Formula, System, Method, Remark, "Infrared intensity I⊥ (per cell, field perpendicular to the surface plane) [km/mol]"
"hydroxylated α-cristobalite SiO₂(101) (single silanols, 4.9 OH/nm²)", "band of the O-H stretch of weakly hydrogen-bonded OH bonded to Si (the lower in wavenumber of 2 such; 2 modes per cell) at the reacting site before the step O-H* + MoCl5 → O-MoCl4* + HCl, 1.6 nm² cell", rev-vdW-DF2, not checked against measurements, 34